DFT results

PBEsol gives Hf5Mn4Ru (P4/mmm) an atomic volume of 16 Å3/atom. PBEsol predicts that the Ba2NbO6Tb (100) surface (I4/m) (d_slab = 5.9 Å) has a maximum atom-resolved spin moment of 5.708 μ_B. PBEsol predicts that a Pt_Ir center (site 2 of 2) in Al2CrCuIr2Zr2 (P-4m2) (1/8 substitution) has an electronic density of states near the Fermi level (within about 0.4 eV) of 0.512 states/eV per atom, a DOS spin polarization near EF of -23.59 %, a total magnetic moment per cell of 5.49 μ_B and a maximum atom-resolved spin moment of 2.281 μ_B. RS-DDH predicts that As5Ga6Sb (Pmm2) has a calculated widest DOS gap near the Fermi level EF of 0.655 eV and a calculated energy gap between occupied and unoccupied states of 0.655 eV. r2SCAN+rVV10 predicts that Mo2SSeTe2 (Pm) has an electronic density of states near the Fermi level (within about 0.4 eV) of 0.317 states/eV per atom and an energy relative to the composition-weighted average of Mo2STe3 and Mo2SSe3 in their Pm forms of -38.11 meV atom⁻¹. r²SCAN gives a N_O center (2-fold site) in CdO4S (Cmcm) (1/24 substitution) a total magnetic moment per cell of 1 μ_B and a maximum atom-resolved spin moment of 0.550 μ_B. HSE06 gives the (110) surface of Sc4ZrRh5 (P4/mmm) (4.5 Å film) (remark: doubtful) an electron work function of 3.8 eV. PBEsol predicts that a Pt_Ni center (site 1 of 3) in AgAuIn5Ni5 (Cm) (1/15 substitution) has a substitution energy E_sub of -0.5 eV. PET-OMAD-S (machine-learned potential) predicts that the LaSe5Y4 (11-20) surface (R-3m) (d_slab = 8.1 Å) has a γ_surf of 0.8 J/m^2. PBEsol predicts that a neutral V_Pt center (site 1 of 3) in AlMg2Pt4Si3 (P-4m2) (supercell size: 40 atoms, reference: pure elements) has a defect formation enthalpy ΔHf of 1.9 eV. r²SCAN predicts that the AuHfIn (11-20) surface (P-6m2) (d_slab = 11.7 Å) has an electron work function of 4.4 eV. PET-OMat-S (machine-learned potential) predicts that Al substituting for Zn (site 1 of 2) in beta-ZnP2 (P21/c) (1 in 8) has a substitution energy E_sub of 0.0 eV. r2SCAN+D3(BJ) predicts that a two-dimensional (2D) nanosheet of Mo2SeTe3 (Pm) (number of layers: 2) has an electronic density of states near the Fermi level (within about 0.2 eV) of 0.218 states/eV per atom. SOGGA predicts that Si substituting for Al (next to 6 Al, 2 Cu and 6 Ni) in CoNi3Cu2Al6 (Amm2) (1 in 12) has an electronic density of states near the Fermi level (within about 0.4 eV) of 0.375 states/eV per atom. r2SCAN-L gives γ-N3Nb4 an electronic density of states near the Fermi level (within about 0.4 eV) of 0.403 states/eV per atom. PBEsol gives the AgAl3Ni2 (110) surface (P4/mmm) (d_slab = 10.2 Å) a γ_surf of 1.5 J/m^2. HSE06+D3 gives MgMoO4 (C2/c) a mean layer spacing of 6.204 Å. PBEsol predicts that IrNi4Sc5 (P4/mmm) has an atomic volume of 15 Å3/atom. r²SCAN gives AsCoS (P2_13) a median of the optical transition energies of 3.141 eV. r²SCAN gives the C5Zr6 (110) surface (C2/m) (d_slab = 14.2 Å) an electron work function of 2.6 eV. HISS predicts that an O_N center (site 6 of 8) in HfN8Ti5Zr2 (R3m) (with 12.5% oxygen) has an electronic density of states near the Fermi level (within about 0.4 eV) of 0.299 states/eV per atom. PBEsol predicts that the La6PSb5 (010) surface (C2/m) (d_slab = 20.3 Å) has an electron work function of 3.8 eV. HSE06 predicts that ScRuIn (I4mm) has a calculated band-gap energy of 0.8 eV. HSE06 predicts that a neutral C_P center in AlC2Nb4P (P-6m2) (supercell size: 32 atoms, reference: pure elements) (remark: doubtful: it includes the strain energy of another functional's geometry) has a defect formation enthalpy ΔHf of 2.4 eV. r²SCAN gives the (110) surface of GaSnBi (I4mm) (12.2 Å film) an average distance from each atom to its closest neighbor of 2.958 Å, a film thickness measured between the outermost atomic centers of 9.888 Å and a shortest interatomic distance d_min of 2.780 Å. LDA gives a neutral V_Te center (4-fold site) in AsSc4Te4 (C2/m) (cell size N_atoms = 27) an electronic density of states near the Fermi level (within about 0.4 eV) of 0.498 states/eV per atom. r²SCAN gives a P_C center (site 1 of 3) in C3Ge3Si5Sn (Pmm2) (1/12 substitution) an a of 3.587 Å, a lattice parameter b of 3.604 Å, a cell length c of 15.41 Å, an average nearest-neighbor distance at the 4-coordinate dopant site of 2.415 Å and a relative change in volume per atom of 2.274 %. r2SCAN+SOC gives FrLiPo (P4/nmm) (remark: doubtful: it includes the strain energy of another functional's geometry) a heat of formation of -1.0 eV atom⁻¹. HSE06 gives a two-dimensional (2D) nanosheet of Hf3S4Se4Ti an electron affinity χ of 5.1 eV. PET-OMAD-S (machine-learned potential) gives In3Ir (Pnma) an atomic volume of 21 Å3/atom. r²SCAN gives the Ni7Ti5 (10-10) surface (P-3m1) (d_slab = 4.1 Å) an electron work function of 4.1 eV. vdW-DF2 gives Ag2CaS4Sn (I-42m) an electron band mass of 0.21 mₑ.